DFT results

6H-carborundum (ion: Cu, by: interstitial, directions: 1) was studied in a search for hops corrected in HSE06 (with a learned potential, which alone relaxed some or all structures), where its HSE06 migration barrier of interstitial Cu along the lowest-energy path equals 1.63 eV.
Within RPBE, hexagonal Pd<sub>2</sub>NiHf(0001) (space group P6<sub>3</sub>/mmc) (slab: large) is found to have an energy of hydrogen adsorption with the revised Perdew–Burke–Ernzerhof (RPBE) functional of -0.49 eV, a RPBE-calculated adsorption energy E<sub>ads</sub> for CO of -0.92 eV and a H adsorption energy minus CO adsorption energy (RPBE) of 0.44 eV.